At the level of a mean-field microkinetic model on RPBE//rev-vdW-DF2 (worse than guessing on published processes), thermal ALD of MoSi2 on Mo/Si-terminated tetragonal MoSi2(110) from MoO2Cl2, then SiH3Cl (doses: 10 Pa for 2 s then 100 Pa for 10 s, with 5 s purges) (remark: this model missed its lab check; some by-products' volatility is assumed; no growth of MoSi2, with solid SiO2 favoured; that may be false, as this functional puts deposition too far uphill; not yet steady) shows a net Mo gain per ALD cycle at a substrate temperature of 200 °C of 0.011 atoms/nm² and a net Si gain per ALD cycle at a substrate temperature of 200 °C of 0.022 atoms/nm².

According to a mean-field microkinetic model on RPBE//rev-vdW-DF2 (worse than guessing on published processes), thermal-mode ALD Mo on Mo(111) (precursor: Mo(CO)₆, co-reactant: H₂O) (doses: 10 Pa for 2 s then 100 Pa for 10 s, with 5 s purges) (remark: this model missed its lab check; the model has no sink for the precursor's carbon, so any that stays limits growth; saturation is unsure, as dense layers rebuild the surface; self-limited growth, with solid Mo2C favoured) has a net Mo gain per ALD cycle at a substrate temperature of 200 °C of 4.2 atoms/nm².

At the level of a mean-field microkinetic model on RPBE//rev-vdW-DF2 (worse than guessing on published processes), thermal ALD of Mo2N on Mo/N-terminated β-Mo2N(001) from MoH2Cp2, then NH3 (doses: 10 Pa for 2 s then 100 Pa for 10 s, with 5 s purges) (remark: this model missed its lab check; the model lacks some of a nitride's states, so a lack of growth may be false; the precursor already loosens a ligand as it lands; the model has no sink for the precursor's carbon, so any that stays limits growth; saturation is unsure, as dense layers rebuild the surface; no growth of Mo2N, with solid C favoured; that may be false, as this functional puts deposition too far uphill) shows a net Mo gain per ALD cycle at a substrate temperature of 400 °C of 0.00 atoms/nm² and a net N gain per ALD cycle at a substrate temperature of 400 °C of 0.00 atoms/nm².